First-principles data

Formula & Symmetry & Theory & Intrinsic resistivity at 300 K [micro-ohm cm] \\
\hline
Mg4ZnCu3 & P4/mmm & DFT-r2SCAN & 5.5 \\
orthorhombic CaCuAg & Imma & DFT-PBEsol & 17.7 \\